Crystal	Symmetry	System	Functional	Remark	Result
hcp Ru(0001) / 7.1 C atoms per nm² / fcc Rh(111) junction	-	listed from the bottom up, strained by up to 0.3%, close-packed rows parallel	RPBE	the same calculation in r2SCAN missed its lab check; an idealized interface; a lower structure may exist	work of separation (at the weakest cut) 2.97 J/m²
Si(100)-(2×1), with one OH and one H on each dimer, and every OH on the same side of the row	-	reacted F2 (split into 2 × F (on Si)), coverage 0.85 per nm²	r²SCAN on r²SCAN+rVV10 geometries	other products may be lower	shift of the vacuum level by the adsorbate (relative to the adsorbate-free surface) 0.24 eV
Cl adatom on free-standing monolayer h-BN	-	-	rev-vdW-DF2	not checked against measurements	binding energy of the free neutral atom to the sheet (positive if bound) 0.73 eV
hydroxylated h-La<sub>2</sub>O<sub>3</sub>(0001) with 10.0 OH nm⁻²	-	reaction OH* + aniline → NHPh* + H2O, 1.20 nm² cell, gas at 10 Pa	transition-state theory on ωB97M-V//r²SCAN+rVV10	r2SCAN+rVV10 missed its lab check on sticking probabilities; includes a rearrangement of the surface; the slab has a lower form; the surface has many forms, and lower ones may exist	log10 of the net rate per site in s⁻¹, ignoring competing reactions (150 °C) -4.2; log10 of the net rate per site in s⁻¹, ignoring competing reactions (250 °C) -2.8; log10 of the net rate per site in s⁻¹, ignoring competing reactions (350 °C) -1.9; log10 of the net rate per site in s⁻¹, ignoring competing reactions (450 °C) -1.2
polar orthorhombic hafnium oxide	Pca2<sub>1</sub>	Al-for-Hf substitution (Al<sub>Hf</sub>), charge +1, spin 1, about C1 symmetry, nucleus: O with 3 Hf at 2.04 to 2.12 Å, 2.65 Å from the atom with the most spin	HSE06	a lower, rearranged state exists; the electron may be partly the host's own	net p spin on the atom (in its PAW sphere) 0.028 electrons
hydroxylated monoclinic ZrO2(-111), with 2.3 terminal OH, 2.3 bridging OH and 2.3 H2O per nm²	-	reaction O-H* + GaMe3 → O-GaMe2* + CH4 (first ligand exchange), 1.33 nm² cell	r²SCAN+rVV10	-	zero-point correction to the transition-state energy (relative to the separated reactants) -0.05 eV; zero-point correction to the reaction energy (from the separated reactants to the separated products) 0.01 eV
gas-phase reaction Co(acac)3 → Co(acac)2 + acac	-	acac: acetylacetonate	a collision-limit estimate on r²SCAN-D4//PBE0-D3(BJ) with Lindemann falloff	not checked against measurements; the products need a change of spin	log10 of an upper bound on the rate constant in s⁻¹ (300 °C, in 100 Pa of N2) 0.7
GaMe3 adsorbed on bare bixbyite Y2O3(111)	-	coverage 0.52 per nm², intact	HSE06-D3//r²SCAN+rVV10	not checked against measurements	adsorption energy (negative if bound) -2.32 eV
wurtzite Al0.67Sc0.33N with Zn on 4.17% of the cation sites and Si on 4.17% of the cation sites	-	stress-free, one quasi-random Al28Sc16Si2Zn2N48 cell	PBEsol	-	static permittivity perpendicular to c (at fixed strain) 10.18; static permittivity along c (at fixed strain) 14.25
Br atom transfer from adsorbed SiBr<sub>2</sub>N(CH<sub>3</sub>)<sub>2</sub> to the Si-terminated Mo<sub>3</sub>Si(110) surface, leaving SiBrN(CH<sub>3</sub>)<sub>2</sub>*	-	-	RPBE//rev-vdW-DF2	no saddle was found on the path	energy of the proposed path's top above the adsorbed reactant 0.05 eV
Langmuir–Hinshelwood step TiHCl<sub>3</sub>* + H* → TiCl<sub>3</sub>* + H<sub>2</sub>* on the Al-terminated (110) face of γ-TiAl	-	-	rev-vdW-DF2	this method missed its lab check; the saddle is only one stage's, and another may be higher; DFT didn't follow the whole path	activation barrier from the separately adsorbed reactants 1.47 eV
reaction of IrF* with H* to form Ir* and HF* on Si-terminated IrSi(011) (cell with b < a < c)	-	-	rev-vdW-DF2	this method puts whole depositions too far uphill	reaction energy (each species adsorbed separately) 0.61 eV
B(CH<sub>3</sub>)<sub>3</sub> + SiH<sub>2</sub> → CH<sub>3</sub>B(CH<sub>3</sub>)SiH<sub>2</sub>CH<sub>3</sub> (insertion, gas phase)	-	-	ωB97X-D3(BJ)	-	Hirshfeld charge on the B in the product 0.11 e; Hirshfeld charge on the Si in the product 0.23 e
surface reaction WBr₅* + H* → WBr₄* + HBr* on the Si-terminated (112) surface of tetragonal WSi₂	-	-	RPBE//rev-vdW-DF2	-	activation barrier from the separately adsorbed reactants 2.02 eV
oxygen vacancy near the a-ZrO<sub>2</sub>/a-Al<sub>2</sub>O<sub>3</sub> interface	-	0.3 Å into the amorphous Al2O3 from interface 2, at a site bonded to 1 Al + 2 Zr	HSE06	one site in one model; shallow levels aren't counted; the defect moves or rebonds away from this site; a lower structure may be missing	stable charge with the Fermi level at the VBM of amorphous ZrO2 2 e; stable charge with the Fermi level at the CBM of amorphous ZrO2 0.00 e
InGaZnO<sub>4</sub> with an amorphous structure	-	Zn atom (bonded to 4 O; to 5 O without the defect; 2.58 Å from the defect) at an O vacancy (charge 0; the missing O was bonded to 1 In and 3 Zn; nearest metals In at 1.6 Å, Zn at 1.8 Å, Zn at 2.2 Å, Zn at 2.6 Å and In at 3.2 Å)	r2SCAN	not checked against measurements; a learned potential made the glass; with the core hole its sign may differ	initial-state Zn 1s binding-energy shift (relative to its element's mean in the defect-free film) 0.27 eV; initial-state Zn 1s binding-energy shift (relative to the same atom without the defect) 0.20 eV